Simulation summary

Calculations on the oxidative addition RhCl(CO)2(g) + HI(g) → RhHClI(CO)2(g) with PW6B95-D3(BJ)//ωB97X-D3(BJ) (remark: the same calculation in ωB97M-V missed its lab check on transition metals' reaction enthalpies) yield an enthalpy of reaction at 298 K of -72.8 kJ/mol.

With r2SCAN+rVV10//PBE0-D3(BJ), we obtain for the gas-phase reaction SiF2(CH3)2 → C2H6 + SiF2 (remark: not checked against measurements) a reaction enthalpy at 298 K of 233.1 kJ/mol.

With r2SCAN-D4//ωB97X-D3(BJ), we obtain for the protolytic elimination of HI from SiH2I2 + HCOOH to form SiH2IOCHO in the gas phase an enthalpy of reaction at 298 K of -5.7 kJ/mol.

With r2SCAN-D4//ωB97X-D3(BJ), we obtain for the gas-phase reaction HfCp2Cl2 + Si(NH2)4 → Hf(NHSi(NH2)3)CpCl2 + CpH (second reactant: a molecular model of an amino group; surface modeled: silicon nitride) (remark: not checked against measurements; the new group bends back onto the metal, which a surface may not allow) an enthalpy of reaction at 298 K of 5.1 kJ/mol.

Calculations on the gas-phase reaction Rh(acac)3 + H2 → RhH(acac)2 + Hacac (acac: acetylacetonato) with PBE0-D3(BJ) (remark: not checked against measurements) yield a reaction enthalpy at 298 K of 49.3 kJ/mol and an entropy of reaction at 298 K and 1 bar of 100 J/(mol K).

With ωB97M(2)//PBE0-D3(BJ), we obtain for the gas-phase reaction Mo(OEt)5 → MoH(OEt)4 + MeCHO (remark: not checked against measurements) a reaction enthalpy at 298 K of 177.5 kJ/mol.

Calculations on the gas-phase reaction Be(NEtMe)2 → Be(NHMe)(NEtMe) + C2H4 with ωB97M-V//PBE0-D3(BJ) (remark: not checked against measurements) yield a reaction enthalpy at 298 K of 81.9 kJ/mol, a reaction free energy at 298 K and 1 bar of 30 kJ/mol, a reaction free energy at 500 K and 1 bar of -7 kJ/mol and a reaction free energy at 700 K and 1 bar of -43 kJ/mol.

With CCSD(T)//PBE0-D3(BJ), we obtain for the gas-phase reaction TaCl5 + H2S → TaCl4(SH) + HCl (remark: not checked against measurements) a reaction enthalpy at 298 K of 21.7 kJ/mol.

With PBE0-D3(BJ)//ωB97X-D3(BJ), we obtain for the metathesis reaction ZrF4(g) + SiH3N(CH3)2(g) → Zr(N(CH3)2)F3(g) + SiH3F(g) (remark: not checked against measurements) an enthalpy of reaction at 298 K of 22.6 kJ/mol.

With ωB97M-V//PBE0-D3(BJ), we obtain for the gas-phase reaction Ca(dmap)2 + H2O → Ca(OH)(dmap) + Hdmap (dmap: 1-dimethylamino-2-propoxo) (remark: not checked against measurements) a reaction enthalpy at 298 K of 47.6 kJ/mol, a reaction free energy at 298 K and 1 bar of 35 kJ/mol, a reaction free energy at 500 K and 1 bar of 24 kJ/mol and a reaction free energy at 700 K and 1 bar of 14 kJ/mol.

With PBE0-D3(BJ)//ωB97X-D3(BJ), we obtain for the gas-phase addition reaction of OsO4 with BH3 giving OsH(O)3(BH2O) (remark: not checked against measurements) an enthalpy of reaction at 298 K of -76.7 kJ/mol.

With r2SCAN-D4//PBE0-D3(BJ), we obtain for the gas-phase reaction InMe2(OiPr) + HF → InMeF(OiPr) + CH4 (remark: not checked against measurements) a reaction enthalpy at 298 K of -105.5 kJ/mol.

Calculations on the gas-phase reaction SnI4 + HF → SnFI3 + HI with CCSD(T)//PBE0-D3(BJ) (remark: not checked against measurements) yield a reaction enthalpy at 298 K of 59.1 kJ/mol.

With PBE0-D3(BJ), we obtain for the gas-phase reaction Ga(NMe2)3 → GaH(NMe2)2 + MeN=CH2 (remark: not checked against measurements) a reaction enthalpy at 298 K of 119.2 kJ/mol and an entropy of reaction at 298 K and 1 bar of 179 J/(mol K).

Calculations on the insertion MoOCl4(g) + SiF2(g) → MoO(SiClF2)Cl3(g) with r2SCAN-D4//ωB97X-D3(BJ) (remark: the same calculation in ωB97M-V missed its lab check on transition metals' reaction enthalpies) yield an enthalpy of reaction at 298 K of -195.7 kJ/mol.

Calculations on the gas-phase reaction Al(NMe2)3 + H2S → Al(NMe2)2(SH) + HNMe2 with ωB97M(2)//PBE0-D3(BJ) (remark: not checked against measurements) yield a reaction enthalpy at 298 K of -27.5 kJ/mol.

With PBE0-D3(BJ), we obtain for the gas-phase reaction Co(acac)2 → Co(acac)(CH3) + CH3C(O)CHCO (acac: acetylacetonate) (remark: not checked against measurements) a reaction enthalpy at 298 K of 307.5 kJ/mol and an entropy of reaction at 298 K and 1 bar of 227 J/(mol K).

Calculations on the SiBr3 + SiH3Br abstraction channel of the gas-phase SiBr4 + SiH3 reaction with ωB97M-V//ωB97X-D3(BJ) yield an enthalpy of reaction at 298 K of -17.5 kJ/mol, a molar Gibbs energy change on reaction at 100 °C and a pressure of 1 bar of -26.7 kJ/mol, a molar Gibbs energy change on reaction at 200 °C and a pressure of 1 bar of -29.3 kJ/mol, a molar Gibbs energy change on reaction at 300 °C and a pressure of 1 bar of -31.9 kJ/mol and a molar Gibbs energy change on reaction at 400 °C and a pressure of 1 bar of -34.5 kJ/mol.

With ωB97M(2)//PBE0-D3(BJ), we obtain for the gas-phase reaction GaMe2(OiPr) + H2O → GaMe(OH)(OiPr) + CH4 (remark: not checked against measurements) a reaction enthalpy at 298 K of -73.1 kJ/mol.

With ωB97M(2)//PBE0-D3(BJ), we obtain for the gas-phase reaction Sn(hmds)2 + HF → SnF(hmds) + SiMe3(NHSiMe3) (hmds: bis(trimethylsilyl)amido) (remark: not checked against measurements) a reaction enthalpy at 298 K of -78.4 kJ/mol.

With ωB97M-V//ωB97X-D3(BJ), we obtain for the gas-phase addition reaction of MoOCl3 with CH3OH giving Mo(CH3O)(OH)Cl3 (remark: not checked against measurements) an enthalpy of reaction at 298 K of -29.2 kJ/mol, a molar Gibbs energy change on reaction at 100 °C and a pressure of 1 bar of 34.4 kJ/mol, a molar Gibbs energy change on reaction at 200 °C and a pressure of 1 bar of 51.5 kJ/mol, a molar Gibbs energy change on reaction at 300 °C and a pressure of 1 bar of 68.4 kJ/mol and a molar Gibbs energy change on reaction at 400 °C and a pressure of 1 bar of 85.0 kJ/mol.

Calculations on the gas-phase reaction Si(OMe)4 → SiH(OMe)3 + HCHO with CCSD(T)//PBE0-D3(BJ) (remark: not checked against measurements) yield a reaction enthalpy at 298 K of 205.7 kJ/mol.

Calculations on the gas-phase reaction Te(tBu)2 + HF → Te(tBu)F + isobutane with CCSD(T)//PBE0-D3(BJ) (remark: not checked against measurements) yield a reaction enthalpy at 298 K of 14.2 kJ/mol.

Calculations on the gas-phase ligand exchange MoO2(acac)2 + AlH3 → MoH(O)2(acac) + AlH2(acac) (acac: acetylacetonate) with ωB97M-V//ωB97X-D3(BJ) (remark: not checked against measurements) yield an enthalpy of reaction at 298 K of -145.9 kJ/mol, a molar Gibbs energy change on reaction at 100 °C and a pressure of 1 bar of -160.2 kJ/mol, a molar Gibbs energy change on reaction at 200 °C and a pressure of 1 bar of -164.3 kJ/mol, a molar Gibbs energy change on reaction at 300 °C and a pressure of 1 bar of -168.3 kJ/mol and a molar Gibbs energy change on reaction at 400 °C and a pressure of 1 bar of -172.3 kJ/mol.

With r2SCAN-D4//PBE0-D3(BJ), we obtain for the gas-phase reaction AlH2Et → AlH + C2H6 (remark: not checked against measurements) a reaction enthalpy at 298 K of 120.9 kJ/mol.

Calculations on the gas-phase reaction CH3CHO → CH3 + HCO with ωB97M-V//PBE0-D3(BJ) in PySCF yield a reaction enthalpy at 298 K of 356.3 kJ/mol.

With optB88-vdW//PBE0-D3(BJ), we obtain for the gas-phase reaction W((CH3)3CN)2(N(CH3)2)2 → W((CH3)3CN)2(N(CH3)2) + N(CH3)2 (remark: not checked against measurements) a reaction enthalpy at 298 K of 351.8 kJ/mol.

With r2SCAN+rVV10//PBE0-D3(BJ), we obtain for the gas-phase reaction Al(iPr-amd)Cl2 → Al(CH3CH(CH3)NC(CH3)NCHCH3)Cl2 + CH3 (iPr-amd: N,N'-diisopropylacetamidinate) (remark: not checked against measurements) a reaction enthalpy at 298 K of 288.1 kJ/mol.

With r2SCAN-D4//PBE0-D3(BJ), we obtain for the gas-phase reaction BH2N(C(CH3)(NCH3))(CH3) → CH3NC(CH3)NCH2 + BH3 (remark: not checked against measurements) a reaction enthalpy at 298 K of 279.6 kJ/mol.

Calculations on the gas-phase reaction In(OEt) → In(OH) + C2H4 with CCSD(T)//PBE0-D3(BJ) (remark: not checked against measurements) yield a reaction enthalpy at 298 K of 47.3 kJ/mol.

Calculations on the gas-phase ligand exchange RhCl(CO)2 + Al(CH3)3 → Rh(CH3)(CO)2 + Al(CH3)2Cl with ωB97M-V//ωB97X-D3(BJ) (remark: not checked against measurements) yield an enthalpy of reaction at 298 K of -34.1 kJ/mol, a molar Gibbs energy change on reaction at 100 °C and a pressure of 1 bar of -37.9 kJ/mol, a molar Gibbs energy change on reaction at 200 °C and a pressure of 1 bar of -38.9 kJ/mol, a molar Gibbs energy change on reaction at 300 °C and a pressure of 1 bar of -40.0 kJ/mol and a molar Gibbs energy change on reaction at 400 °C and a pressure of 1 bar of -41.1 kJ/mol.

Calculations on the gas-phase reaction InCp + HF → InF + CpH with ωB97M(2)//PBE0-D3(BJ) (remark: not checked against measurements) yield a reaction enthalpy at 298 K of 16.8 kJ/mol.